{"formula": "B3 AlSb(110) slab", "case": "film 13.2 angstroms in thickness", "xc": "DFT (PBE)", "electron affinity [eV]": 4.1, "expt.": "electron affinity 3.65 eV (single crystal, (110) face, photoelectric threshold minus gap)"}
{"formula": "aluminum nitride AlN", "case": "thin film exposing the (10-10) face, ≈8 Å thick, Al → Sc substitution at the outermost Al sites", "xc": "DFT (PBEsol)", "electron affinity [eV]": 1.9}
{"formula": "trigonal In3As2Sb(11-20) slab", "sg": "P3m1, #156", "case": "film 6.6 angstroms in thickness", "xc": "DFT-LDA", "electron affinity [eV]": 4.6}
{"formula": "Si3N4", "case": "thin film exposing the (0001) face, ≈7 Å thick, N → P substitution at the outermost N sites", "xc": "HSE06@PBE", "electron affinity [eV]": 3.9}
{"formula": "baddeleyite-type TiO2(001) slab", "case": "film 7.4 angstroms in thickness", "xc": "DFT (PBE)", "electron affinity [eV]": 4.9, "expt.": "TiO2 (phase not stated): electron affinity 3.9 eV"}
{"formula": "trigonal In2PAs(11-20) slab", "sg": "P3m1, #156", "case": "film 6.4 angstroms in thickness", "xc": "DFT (PBE)", "electron affinity [eV]": 4.2}
{"formula": "orthorhombic SiGeO4(010) slab", "sg": "Cmmm, #65", "case": "film 9.3 angstroms in thickness", "xc": "DFT (PBE)", "electron affinity [eV]": 5.7}
{"formula": "rutile GeO2(101) slab", "case": "film 7.3 angstroms in thickness", "xc": "DFT (PBEsol)", "electron affinity [eV]": 5.6}
{"formula": "HfZrO4", "sg": "Pc", "case": "(010) surface, 10.5 Å film", "xc": "DFT (PBEsol)", "electron affinity [eV]": 3.3}
{"formula": "strontium cadmium bromide SrCdBr4", "case": "nanosheet", "xc": "DFT-LDA", "electron affinity [eV]": 4.6}
{"formula": "tetragonal zirconium oxide ZrO2(100) slab", "sg": "P4_2/nmc, #137", "case": "film 5.4 angstroms in thickness", "xc": "r2SCAN meta-GGA", "electron affinity [eV]": 1.9, "expt.": "ZrO2 (phase not stated): electron affinity 2.5 eV"}
{"formula": "monoclinic Hf4S3Se5", "sg": "Cm, #8", "case": "nanosheet, thickness of 2 layers", "xc": "optB88-vdW", "remark": "doubtful", "electron affinity [eV]": 5.2}
{"formula": "monoclinic PtPdTe2Se2", "sg": "Pm, #6", "case": "nanosheet, 1L", "xc": "PBE+D3(BJ)", "remark": "doubtful", "electron affinity [eV]": 5.0}
{"formula": "Ga3PAs2", "sg": "P3m1", "case": "(11-20) surface, 9.9 Å film", "xc": "PBE0@PBE", "electron affinity [eV]": 3.7}
{"formula": "scandium aluminum nitride ScAlN2", "case": "thin film exposing the (110) face, parent-cubic {100} orientation, thickness of about 8 Å, with replacement of the outermost scandium by yttrium", "xc": "RPBE", "electron affinity [eV]": 1.6}
{"formula": "rhombohedral Al2PSb(11-20) slab", "sg": "R3m, #160", "case": "film 12.4 angstroms in thickness", "xc": "r2SCAN meta-GGA", "electron affinity [eV]": 4.2}
{"formula": "VOCl", "sg": "Pmmn", "case": "sheet, 1 layer", "xc": "LDA+U", "electron affinity [eV]": 5.1}
{"formula": "tetradymite-type Sb2SeTe2", "sg": "R-3m, #166", "case": "nanosheet, thickness of 3 layers", "xc": "PBEsol+D3", "electron affinity [eV]": 4.3}
{"formula": "monoclinic AgAlSSe(010) slab", "sg": "Cc, #9", "case": "film 8.3 angstroms in thickness", "xc": "DFT (PBE)", "electron affinity [eV]": 4.0}
{"formula": "FeOCl-type ZrNBr", "case": "nanosheet, 1L", "xc": "DFT-LDA", "electron affinity [eV]": 4.9}
{"formula": "orthorhombic Ge2N2O(010) slab", "sg": "Cmc2_1, #36", "case": "film 11.7 angstroms in thickness", "xc": "HSE06@PBE", "electron affinity [eV]": 4.5}
{"formula": "BiSbSeTe2", "sg": "C2/m", "case": "sheet, 2 layers", "xc": "PBEsol+D3(BJ)", "electron affinity [eV]": 4.5}
{"formula": "orthorhombic indium gallium aluminum antimonide InGaAlSb3(100) slab", "sg": "Imm2, #44", "case": "film 11.1 angstroms in thickness", "xc": "DFT (PBEsol)", "electron affinity [eV]": 4.1}
{"formula": "ZB GaAs(110) slab", "case": "film 6.1 angstroms in thickness", "xc": "DFT (PBE)", "electron affinity [eV]": 4.7, "expt.": "electron affinity 4.07 eV (single crystal, (110) face, photoelectric threshold minus gap)"}